Calculated properties

Within PBEsol, S at the 52.2° Σ75 (3 -4 0)/(2 -11 10) asymmetric GB in bcc Mo (lowest configuration found in the search, areal density 2.69 solute atoms/nm²) (remark: not checked against measurements) is found to have a mean E_seg per solute from the lowest-energy site in bulk Mo, negative if bound of -2.69 eV.